Bi2Sb2Te5Se in Pm by DFT-LDA (remark: doubtful: it includes the strain energy of another functional's geometry) → energy of mixing from BiSbTe3 and BiSbSe3 in the R3m structure 7.486 meV/atom